We ran DFT-PBE on TaNb2VO10 (Amm2) (remark: doubtful) and found that its hole conductivity effective mass (directional harmonic mean) is 2.905 mₑ.
When Be3ZnO4 (Amm2) is calculated with DFT-PBEsol, the hole conductivity effective mass (directional harmonic mean) is 1.328 mₑ.
We ran DFT-PBE on Cd2ZnS2Se (P3m1) (+2.25% biaxial strain in the (0001) plane) and found that its hole conductivity effective mass (directional harmonic mean) is 0.325 mₑ.
When ordered Zr0.25Ti0.75O2 (P2) ([001] axis strained uniaxially by +1.6%) is calculated with DFT-PBEsol, the hole conductivity effective mass (directional harmonic mean) is 2.127 mₑ, the elastic strain energy is 2.024 meV atom⁻¹ and the uniaxial stress (tension positive) is 3.835 GPa.
When ordered Mg0.6Zn0.4O (R-3m) (-1.5% (0001) biaxial strain) is calculated with DFT-r2SCAN, the hole conductivity effective mass (directional harmonic mean) is 1.208 mₑ.
We ran PBE+D3(BJ) on Hg3S2Te (C2) (P1 order with 13% unlike pairs) and found that its hole conductivity effective mass (directional harmonic mean) is 0.832 mₑ and its configurational energy relative to the ordered C2 structure containing 27% unlike pairs is -3.047 meV atom⁻¹.
When ordered Ba0.5Sr0.5TiO3 (P4/mmm) ([001] axis strained uniaxially by +0.5%) is calculated with r²SCAN+D3(BJ) (remark: doubtful), the hole conductivity effective mass (directional harmonic mean) is 1.202 mₑ.
We ran DFT-PBE on ordered Ga0.5Al1.5O3 (Cm) (+1% (100) biaxial strain) and found that its hole conductivity effective mass (directional harmonic mean) is 3.572 mₑ, its elastic strain energy is 1.607 meV atom⁻¹ and its mean in-plane normal stress in the tension-positive convention is 2.736 GPa.